DFT results

Task: estimate the r²SCAN result for a (111)-oriented surface of AuCu3-type YPd3.
Answer: surface formation energy 1.49 J m-2

Q: What does r²SCAN give for the (110) surface of Bi2Ti2O7 (Cc)?
A: The surface formation energy is 0.73 J m-2.

Task: estimate the r²SCAN result for the (011) surface of Fe3Al3Si2 (P-1).
Answer: surface formation energy 1.78 J m-2

Experimentally, MgAl2O4 (spinel, Fd-3m) has a mean surface energy of 1.8 J/m² (surface enthalpy, derived indirectly, oxide melt solution calorimetry).
Task: estimate the r²SCAN+rVV10 result for a (110)-oriented surface of magnesium aluminium oxide spinel (Fd-3m, No. 227).
Answer: surface formation energy 2.26 J m-2

Q: What does r²SCAN+rVV10 give for a (10-16)-oriented surface of W2TeSe3 (P-6m2, No. 187) (remark: may be polar)?
A: The surface formation energy is 1.06 J m-2.

Task: estimate the r²SCAN+rVV10 result for the (001) surface of KTh2ONF4 (I-4m2) (remark: may be polar).
Answer: surface formation energy 1.44 J m-2

Task: estimate the r²SCAN result for a (100)-oriented surface of half-Heusler SmPtSb (remark: may be polar).
Answer: surface formation energy 1.19 J m-2

Task: estimate the r²SCAN result for the (111) surface of LaRuGe3 (Pm-3n).
Answer: surface formation energy 1.20 J m-2

Task: estimate the r²SCAN+rVV10 result for a (311)-oriented surface of PtRuP8F24 (Cmm2, No. 35).
Answer: surface formation energy 0.09 J m-2

Task: estimate the r²SCAN result for a (100)-oriented surface of Li2SrBr4 (P-1, No. 2).
Answer: surface formation energy 0.17 J m-2

Task: estimate the r²SCAN+rVV10 result for a (010)-oriented surface of AlPoI (Pmn21, No. 31).
Answer: surface formation energy 0.11 J m-2

Task: estimate the r²SCAN result for a (100)-oriented surface of Sr12PbBi5PtSc5O36 (P1, No. 1) (remark: may be polar).
Answer: surface formation energy 1.29 J m-2

Q: What does r²SCAN give for a (100)-oriented surface of GeSi2O6 (C2/c, No. 15)?
A: The surface formation energy is 0.56 J m-2.

Q: What does r²SCAN+rVV10 give for a (1-11)-oriented surface of In7SiCAs7S32 (P1, No. 1)?
A: The surface formation energy is 0.44 J m-2.

Task: estimate the r²SCAN result for the (10-1) surface of Cr2GeO5 (C2/c).
Answer: surface formation energy 1.42 J m-2

Task: estimate the r²SCAN result for a (001)-oriented surface of TbLu3Fe4Si8 (Pmm2, No. 25).
Answer: surface formation energy 1.43 J m-2

Task: estimate the r²SCAN result for the (111) surface of Si5O4N4 (Pmn21).
Answer: surface formation energy 1.98 J m-2

Q: What does r²SCAN give for a (2-1-13)-oriented surface of PbGe51 (R3, No. 146) (remark: may be polar)?
A: The surface formation energy is 1.14 J m-2.

Task: estimate the r²SCAN result for a (100)-oriented surface of Cd15Zn16AlPTe31 (Cm, No. 8).
Answer: surface formation energy 0.28 J m-2

Task: estimate the r²SCAN+rVV10 result for a (011)-oriented surface of SrY2Al2Ge2Te3 (Cm, No. 8).
Answer: surface formation energy 0.71 J m-2

Q: What does r²SCAN give for the (110) surface of Sc3Ni6Al2 (Im-3m) (no spin)?
A: The surface formation energy is 1.81 J m-2.

Q: What does r²SCAN give for a (001)-oriented surface of ThCr2Si2-type LuIr2Si2 (another cut)?
A: The surface formation energy is 1.85 J m-2.

Task: estimate the r²SCAN result for a (100)-oriented surface of SrCa2SnTe4 (Fmm2, No. 42).
Answer: surface formation energy 0.30 J m-2

Task: estimate the r²SCAN result for the (0001) surface of KLiNb2O4 (P63/mmc).
Answer: surface formation energy 0.49 J m-2